DFT results

PBE gives HfSiC2 (space group R3m) a wavenumber of the lowest-lying optical phonon at the Brillouin zone centre (negative if imaginary) of 131.0 1/cm.